amorphous-phase InGaZnO4, O atom (bonded to 1 In, 1 Ga and 2 Zn; 3.36 Å from the defect) at interstitial H (charge +1; as a hydroxyl; nearest metals Ga at 2.4 Å, Ga at 2.5 Å, Zn at 2.7 Å, Ga at 3.0 Å and Ga at 3.1 Å)
functional: r2SCAN meta-GGA
remark: not checked against measurements; a learned potential made the glass; without the cell's charged background, about 0.2 eV higher per unit of positive charge; with the core hole its sign may differ
initial-state oxygen 1s core-electron binding energy minus its mean value in the film without defects: 0.48 eV
O 1s binding energy shift in the initial-state approximation, relative to the same atom without the defect: 0.45 eV